Computed values

ordered NbAs0.5P0.5(010) surface [#44], 3.4 Å slab by PBE → CBM depth below vacuum 4.79 eV